First-principles data

Task: estimate the DFT (PBEsol) result for trigonal Sr₃Zn₂Ga (P-3m1).
Answer: volume 28.0 A^3/atom

Task: estimate the DFT (r2SCAN) result for Rb_Ba in tetragonal BaCu₄O₄ (P4/nbm) (1 of 4 replaced).
Answer: D(E) averaged from about 0.4 eV below to about 0.4 eV above EF 0.581 states/eV per atom, degree of spin polarisation around EF -58.81 %, total spin moment ms of the cell 8.999 μ_B and maximum site-projected spin moment 0.379 μ_B

Q: What does SevenNet-l3i5 (machine-learned potential) give for the (11-20) surface of Pb2SnSTe2 (P-3m1) (4.4 Å film)?
A: The surface energy σ is 0.15 J/m^2.

Q: What does HSEsol give for Cd2SnPbP4 (I-4)?
A: The volume is 25.4 A^3/atom.

Q: What does DFT (PBEsol) give for Y2Cu2Se (P-6m2)?
A: The D(E) averaged from about 0.4 eV below to about 0.4 eV above EF is 0.623 states/eV per atom.

Task: estimate the N12 result for a neutral C vacancy in Y2PtNiC (P4/mmm) (30-atom cell).
Answer: D(E) averaged from about 0.4 eV below to about 0.4 eV above EF 0.568 states/eV per atom

Task: estimate the HISS result for the (11-20) face of rhombohedral InNiO₃ (R3c) (film thickness 7.8 Å) (remark: doubtful: it includes the strain energy of another functional's geometry).
Answer: surface energy σ 1.01 J/m^2

Q: What does DFT (r2SCAN) give for neutral Va_Ba (next to 2 S, 3 Se and 1 Te) in monoclinic Ba₆SSe₃Te₂ (C2/m) (vs. pure elements, 36 atoms/cell)?
A: The E_form is 7.09 eV.

Task: estimate the DFT (r2SCAN) result for the (110) face of orthorhombic LiBi₃O₄At₂ (Amm2) (film thickness 4.0 Å).
Answer: surface energy σ 0.40 J/m^2

Q: What does hybrid DFT (HSE06) give for the (100) face of monoclinic V₃PtN (C2/m) (film thickness 13.2 Å)?
A: The D(E) averaged from about 0.2 eV below to about 0.2 eV above EF is 0.539 states/eV per atom.

Q: What does DFT (r2SCAN) give for the (11-20) face of trigonal NaIrS₂ (P-3m1) (film thickness 5.4 Å)?
A: The surface energy σ is 1.25 J/m^2.

Task: estimate the hybrid DFT (HSE06) result for Pb substituting for As in Pd7ZnAs2Te2 (I4/mmm) (1 in 4) (remark: doubtful: it includes the strain energy of another functional's geometry).
Answer: substitution energy 0.69 eV

Task: estimate the hybrid DFT (HSE06) result for the (110) face of monoclinic Sc₅Co (C2/m) (film thickness 12.4 Å) (remark: doubtful: it includes the strain energy of another functional's geometry).
Answer: surface energy σ 1.54 J/m^2

Task: estimate the evGW0@PBEsol result for Be substituting for Mg in MgZnSi2P4 (I-4) (1 in 5).
Answer: theoretical maximum gap around the Fermi energy 1.905 eV and theoretical E_LUMO − E_HOMO 1.905 eV

Task: estimate the DFT (PBEsol) result for MgNi2P2 (I4/mmm).
Answer: E_form -0.63 eV atom⁻¹

Q: What does MACE-MPA-0 (machine-learned potential) give for the (10-10) surface of Ru3Ir2Co (P-3m1) (4.6 Å film)?
A: The surface energy σ is 2.64 J/m^2.

Task: estimate the mBEEF result for the (110) face of tetragonal Hf₃Pd₅ (P4/mmm) (film thickness 4.8 Å).
Answer: electron work function 4.16 eV

Task: estimate the SOGGA result for the (110) face of tetragonal Pd₄Ni₅ (I4/mmm) (film thickness 11.0 Å).
Answer: electron work function 5.01 eV

Task: estimate the r2SCAN+D3(BJ) result for a neutral C interstitial in Mg3Y3CuZnGa (P3) (27-atom cell, from the pure elements).
Answer: E_form 0.23 eV

Task: estimate the PBEsol+DMFT result for V2GaC (P63/mmc).
Answer: largest paramagnetic-state d-shell local moment at long times 0.162 μ_B and instantaneous d-shell moment (maximum over sites) 1.795 μ_B

Q: What does hybrid DFT (HSE06) give for the (110) surface of Mg3Zn2In (P4/mmm) (4.6 Å film) (remark: doubtful: it includes the strain energy of another functional's geometry)?
A: The surface energy σ is 0.68 J/m^2.

Task: estimate the DFT (PBEsol) result for a neutral As vacancy (next to 3 Ga and 1 In) in InGa3N2As2 (P3m1) (32-atom cell) (remark: doubtful: the moment doesn't fit the electron count, so bands are partly filled on this k-mesh).
Answer: total spin moment ms of the cell 1.103 μ_B and maximum site-projected spin moment 0.096 μ_B

Task: estimate the HSEsol result for monoclinic Hf₂CoAu (P2₁/m).
Answer: D(E) averaged from about 0.2 eV below to about 0.2 eV above EF 0.446 states/eV per atom

Experimentally, Cu2GeSe3 (Imm2) has a band gap of 0.8 eV (thermal gap).
Q: What does rSCAN give for Cu2GeSe3 (Cmc21)?
A: The theoretical band gap is 0.22 eV.

Task: estimate the hybrid DFT (HSE06) result for the (010) face of orthorhombic LaYCo₂ (Amm2) (film thickness 6.0 Å).
Answer: electron work function 3.02 eV

Task: estimate the DFT-LDA result for cubic RuRh₃ (Pm-3m).
Answer: D(E) averaged from about 0.4 eV below to about 0.4 eV above EF 1.205 states/eV per atom

Task: estimate the hybrid DFT (HSE06) result for Al substituting for Ti in A15 Ti3Ir (Pm-3n) (1 in 24).
Answer: substitution energy -0.65 eV

Task: estimate the LC-ωPBE result for Ni substituting for Ir in Mg2IrInO6 (R3) (1 in 4) (remark: not the ground state).
Answer: theoretical E_LUMO − E_HOMO 0.000 eV, total spin moment ms of the cell 7 μ_B and maximum site-projected spin moment 1.266 μ_B

Q: What does vdW-DF3-opt1 give for the (101) face of tetragonal Sc₃AuIn₂ (P4/mmm) (film thickness 12.7 Å)?
A: The D(E) averaged from about 0.2 eV below to about 0.2 eV above EF is 0.772 states/eV per atom.

Q: What does MACE-MPA-0 (machine-learned potential) give for Al_Ni in rhombohedral Mg₂Ni₃B (R-3m) (1 of 12 replaced)?
A: The substitution energy is -0.08 eV.

Q: What does r2SCAN+SOC give for tetragonal Zr₂Si (I4/mcm)?
A: The D(E) averaged from about 0.4 eV below to about 0.4 eV above EF is 0.515 states/eV per atom.

Task: estimate the DFT (PBEsol) result for a neutral Au vacancy in Ta4AuC2P (P-6m2) (32-atom cell).
Answer: D(E) averaged from about 0.4 eV below to about 0.4 eV above EF 0.404 states/eV per atom